First-principles data

- Ni (Fm-3m), +0.8% uniaxial strain along [001]: DFT-LDA density of states within about 0.2 eV of the Fermi level 1.691 states/eV per atom, mean Fermi velocity 2.802 10⁵ m/s, spin polarisation near the Fermi level -78.92 %, largest spin moment on one atom 0.640 μB; vs experiment: unstrained Ni (fcc, Fm-3m): ordered moment = 0.6 μB (for Ni, 0 K, neutron diffraction)
- RuPt$_{2}$NiGe$_{4}$ (Pm), -4.5% [010] uniaxial strain: GGA-PBEsol density of states within about 0.2 eV of the Fermi level 0.448 states/eV per atom, energy relative to the unstrained cell 4.152 meV/atom, uniaxial stress, positive in tension -1.414 GPa
- half-Heusler IrMnSb, uniaxially strained by +2.4% along [001], zero transverse strain: GGA-PBEsol density of states within about 0.2 eV of the Fermi level 0.483 states/eV per atom, mean Fermi velocity 4.083 10⁵ m/s, spin polarisation near the Fermi level 51.05 %, largest spin moment on one atom 3.264 μB, energy relative to the unstrained cell 6.631 meV/atom, uniaxial stress, positive in tension 4.684 GPa
- L12 Pt$_{3}$Ag (Pm$\bar{3}$m): SCAN density of states within about 0.2 eV of the Fermi level 0.739 states/eV per atom